We ran r2SCAN ΔSCF on r2SCAN+rVV10 geometries on an O atom (in O2; bonded to O, and to Si of the surface) of reacted O3 (split into O (on Si) and O2 (on Ge and Si)) on Si0.5Ge0.5(100)-(2×1) with the dangling bond of every dimer atom saturated by one H (coverage 0.82 per nm²) (remark: one random arrangement of the alloy; other products may be lower; less sure, as electrons probably drifted into a level that the hole pulls down) and found that its O 1s core-electron binding energy (CEBE) from the adsorbate-free substrate's vacuum level on a scale anchored to one measured line is 537.00 eV.
When an O atom (bonded to H and C) of intact adsorbed EtCOOH on uncovered (111) face of copper (coverage 1.14 per nm²) is calculated with r2SCAN ΔSCF on r2SCAN+rVV10 geometries (remark: its lab check passed, but had no case like this), the O 1s core-level binding energy relative to EF (calibrated against one experimental peak) is 533.55 eV.
We ran HSE06 ΔSCF on r2SCAN+rVV10 geometries on a surface O atom (bonded to Si, and to Ta of the adsorbate; level with the adsorbate-free surface's top heavy atom; one of 2 alike) beside the adsorbed product of the step O-H* + O-TaCl4* → (O)2TaCl3* + HCl (earlier: TaCl5 binds at O-H and loses Cl as HCl) on amorphous SiO2 with 4.1 OH groups/nm² (coverage 0.69 per nm²) (remark: its lab check passed, but had no case like this; one small patch, and a learned potential made the glass; the surface is metastable, as it has a lower form; the product may have lower forms) and found that its O 1s core-electron binding energy (CEBE) from the adsorbate-free substrate's vacuum level on a scale anchored to one measured line is 537.64 eV and its ΔEB(O 1s) relative to the substrate line is -0.53 eV.
We ran r2SCAN ΔSCF on r2SCAN+rVV10 geometries on an O atom (in CHO2; bonded to C, and to Al of the surface) of reacted HCOOH (split into CHO2 (on Al) and H (on O)) on clean α-Al2O3(0001) (coverage 0.73 per nm²) (remark: other products may be lower) and found that its O 1s core-electron binding energy (CEBE) from the adsorbate-free substrate's vacuum level on a scale anchored to one measured line is 537.29 eV, its ΔEB(O 1s) relative to the substrate line is 1.95 eV, its initial-state contribution to the O 1s core-level shift relative to the substrate peak is 1.02 eV and its screening component of the substrate-referenced oxygen 1s binding-energy shift is 0.93 eV.